Computed values

## Mg$_4$Sc$_4$Sn$_4$PN$_{11}$ (space group P1), pair in the middle configuration
r2SCAN+D3(BJ) results
remark: doubtful: the reference from which the result counts may be unsound
defect–defect interaction energy (negative if attractive): -0.174 eV

## Nb$_9$Te$_{16}$Se$_2$ (space group P1), pair in the close arrangement
SCAN+rVV10 results
remark: doubtful: it includes the strain energy of another functional's geometry
defect–defect interaction energy (negative if attractive): -0.086 eV

## Zr3PTe14 (space group P1), close pair
rVV10 results
remark: doubtful: the cells may differ in a second way, such as a distortion that only some of them made, so their differences needn't come from the stated change
defect–defect interaction energy (negative if attractive): -0.357 eV

## Hf$_2$Sn$_2$Ge$_4$SO$_{15}$ (space group Cm), two solute atoms far from each other
HSE results
remark: doubtful: it includes the strain energy of another functional's geometry
defect–defect interaction energy (negative if attractive): -0.617 eV